Calculated properties

BEEF-vdW run on CeP₅ (P2₁/m) finished: density of states within about 0.4 eV of the Fermi level = 0.930 states/eV per atom, spin polarisation near the Fermi level = 81.81 %, largest spin moment on one atom = 0.922 μB
PBEsol run on CoFe₁₄Mn (Cmmm), +1% strain applied along the [100] axis finished: density of states within about 0.4 eV of the Fermi level = 0.987 states/eV per atom, spin polarisation near the Fermi level = 31.19 %, largest spin moment on one atom = 2.301 μB, energy relative to the unstrained cell = 0.676 meV/atom, uniaxial stress, positive in tension = 2.004 GPa
r2SCAN run on La2Pt8P (Amm2), +2.4% uniaxial strain along [100] finished: density of states within about 0.4 eV of the Fermi level = 0.442 states/eV per atom, energy relative to the unstrained cell = 6.449 meV/atom, uniaxial stress, positive in tension = 4.574 GPa
rev-vdW-DF2 run on Sb₃Ga₃N₅As (P3m1), (0001) biaxial strain, ε_∥ = +1%, ε_⊥ = 0 finished: density of states within about 0.4 eV of the Fermi level = 0.257 states/eV per atom, energy relative to the unstrained cell = 2.277 meV/atom, mean in-plane stress, positive in tension = 2.167 GPa
SG4 run on SnNi₂Sr₂Si₃ (Cm), +0.75% strain applied along the [100] axis finished: density of states within about 0.4 eV of the Fermi level = 0.463 states/eV per atom
r2SCAN+D3(BJ) run on Ga2AlN2Sb (P63mc), at 1 GPa (remark: doubtful) finished: density of states within about 0.4 eV of the Fermi level = 0.179 states/eV per atom
PBEsol run on PdSiTe (Pca21), +1% biaxial strain in the (100) plane (remark: doubtful: the average over energy may be far from the value at the Fermi level itself, and can even change the other way) finished: density of states within about 0.4 eV of the Fermi level = 0.210 states/eV per atom
r2SCAN run on Ta6CP5 (Amm2) finished: density of states within about 0.4 eV of the Fermi level = 0.249 states/eV per atom
r2SCAN run on Ga7N2As3Sb2 (R3m), at 0.5 GPa finished: density of states within about 0.4 eV of the Fermi level = 0.121 states/eV per atom
HSE06 run on Nb₂TaSi₆ (C222) finished: density of states within about 0.4 eV of the Fermi level = 0.254 states/eV per atom
HSE06 run on U3Si (I4/mcm) finished: density of states within about 0.4 eV of the Fermi level = 1.116 states/eV per atom
HSE06 run on Al₆RuRh₅ (Cmmm) finished: density of states within about 0.4 eV of the Fermi level = 0.112 states/eV per atom, shear modulus (Hill average) = 133.5 GPa, Young's modulus (Hill average) = 333.5 GPa, Poisson's ratio (Hill average) = 0.249, longitudinal speed of sound in a polycrystal = 6.958 km/s, transverse speed of sound in a polycrystal = 4.024 km/s
PBEsol run on Al₅Ga₃N₇P (P3m1), shear strain of +0.75% between the [11̄00] and [0001] directions finished: density of states within about 0.4 eV of the Fermi level = 0.066 states/eV per atom, energy relative to the unstrained cell = 0.159 meV/atom, shear stress = 0.571 GPa
LDA run on HfZr3Se6Te2 (P3m1), at 3 GPa finished: density of states within about 0.4 eV of the Fermi level = 0.243 states/eV per atom
r2SCAN run on Co₇Mo₃W₂Nb (R3m), (0001) biaxial strain, ε_∥ = -3.6%, ε_⊥ = 0 finished: density of states within about 0.4 eV of the Fermi level = 1.028 states/eV per atom, spin polarisation near the Fermi level = -16.94 %, largest spin moment on one atom = 1.508 μB, energy relative to the unstrained cell = 63.48 meV/atom, mean in-plane stress, positive in tension = -22.13 GPa
optPBE-vdW run on AgAuGe₄P₄ (P2/c) finished: density of states within about 0.4 eV of the Fermi level = 0.304 states/eV per atom
vdW-DF2 run on BiAu₄In₂Sb (Amm2), +1.6% strain applied along the [010] axis finished: density of states within about 0.4 eV of the Fermi level = 0.399 states/eV per atom
PBEsol run on Sn₂In₃PdAg₂Cu₄ (Pm), +1% strain applied along the [001] axis finished: density of states within about 0.4 eV of the Fermi level = 0.357 states/eV per atom, energy relative to the unstrained cell = 0.121 meV/atom, uniaxial stress, positive in tension = 0.396 GPa
HISS run on Pb₈AgCuAu₂Ni₄ (C2/m) finished: density of states within about 0.4 eV of the Fermi level = 0.409 states/eV per atom
r2SCAN run on Ga₂CoMgSr (P4/mmm), ferromagnetic (110) sheets with alternating magnetization (remark: doubtful: the average over energy may be far from the value at the Fermi level itself, and can even change the other way) finished: density of states within about 0.4 eV of the Fermi level = 0.562 states/eV per atom
rVV10 run on NbHfS₄ (P3̄m1) finished: density of states within about 0.4 eV of the Fermi level = 0.378 states/eV per atom
rev-vdW-DF2 run on NbW2MoS8 (Pmm2) finished: density of states within about 0.4 eV of the Fermi level = 0.297 states/eV per atom
LDA run on SnNiCuSe₄ (Imma) finished: density of states within about 0.4 eV of the Fermi level = 0.425 states/eV per atom
optPBE-vdW run on Ga₆InN₄As₃ (R3m), (0001) in-plane biaxial strain of -1% finished: density of states within about 0.4 eV of the Fermi level = 0.113 states/eV per atom
r2SCAN run on MgSiB4 (P6/mmm) finished: density of states within about 0.4 eV of the Fermi level = 0.146 states/eV per atom
r2SCAN run on InAu₃Sb₂ (Cmcm), +1% strain applied along the [100] axis finished: density of states within about 0.4 eV of the Fermi level = 0.356 states/eV per atom, energy relative to the unstrained cell = 0.264 meV/atom, uniaxial stress, positive in tension = 0.389 GPa
WC run on vanadium monosulfide (VS) (P6₃mc), up-up-down-down spin configuration finished: density of states within about 0.4 eV of the Fermi level = 0.826 states/eV per atom, largest spin moment on one atom = 1.849 μB, energy relative to the parallel start = -0.211 meV per V atom
TM run on In₂Ni₅ (Cccm) finished: density of states within about 0.4 eV of the Fermi level = 1.001 states/eV per atom
PBEsol run on BiNiBa₄O₈ (Cmmm), +1.5% strain applied along the [001] axis finished: density of states within about 0.4 eV of the Fermi level = 0.259 states/eV per atom, energy relative to the unstrained cell = 1.505 meV/atom, uniaxial stress, positive in tension = 2.181 GPa
HSE06 run on Rh6PdCu (C2/m), C2/m order with 83% unlike pairs finished: density of states within about 0.4 eV of the Fermi level = 0.873 states/eV per atom
optPBE-vdW run on Al₈Pt₄IrCo (C2/m), (010) in-plane biaxial strain of -2.4% finished: density of states within about 0.4 eV of the Fermi level = 0.192 states/eV per atom
PBEsol run on NbHf₃O₈ (Cmmm), -2% strain applied along the [001] axis (remark: doubtful: a missing or small moment may come from starting with too little spin, or none) finished: density of states within about 0.4 eV of the Fermi level = 0.403 states/eV per atom